Crystal  Case  Theory  Remark  Change in oxygen K-edge X-ray absorption onset energy from that of the same atom without the defect [eV]  ΔE$_{centroid}$ (O K-edge XAS, relative to the same atom without the defect) [eV]
InGaZnO$_{4}$ in a low-density amorphous state at 5.53 g/cm³  O atom (neighbours Ga at 1.89 Å (which has 4 O), Ga at 1.90 Å (4 O), Ga at 1.97 Å (4 O); 3.83 Å from the defect) at an O vacancy (charge +2; the missing O was bonded to 2 In and 1 Ga; nearest metals In at 2.5 Å, Ga at 3.0 Å, In at 3.0 Å, Zn at 3.1 Å and In at 3.3 Å)  r²SCAN with a full core hole  such values missed their lab check; a learned potential made the glass  0.72  0.05